Simulation summary

- Mg<sub>2</sub>Zr<sub>3</sub>O<sub>8</sub> (P6<sub>3</sub>mc, hexagonal): PBE0@PBE theoretical widest gap near the Fermi level 6.712 eV, theoretical gap between filled and empty levels 6.712 eV
- MgTaNbO<sub>6</sub> (P4<sub>2</sub>nm, tetragonal), Nb<sub>Ta</sub><sup>0</sup>, 36-atom cell: SCAN (remark: doubtful: the cells may differ in a second way, such as a distortion that only some of them made, so their differences needn't come from the stated change) theoretical widest gap near the Fermi level 3.027 eV, theoretical gap between filled and empty levels 3.027 eV
- GaAl<sub>2</sub>PAs<sub>2</sub> (Pm, monoclinic), Se<sub>P</sub> (next to 3 Al and 1 Ga), 1 in 4: r²SCAN theoretical widest gap near the Fermi level 1.562 eV, theoretical gap between filled and empty levels 0.000 eV
- lithium tungsten oxide (Li<sub>2</sub>WO<sub>4</sub>) (Fd-3m, cubic), V<sub>O</sub><sup>0</sup>, 28-atom cell: HSE06@PBE theoretical widest gap near the Fermi level 3.416 eV, theoretical gap between filled and empty levels 3.416 eV; vs experiment: undoped Li2WO4 (R-3): optical gap 4.1 eV (direct-transition Tauc fit, Kubelka-Munk Tauc plot)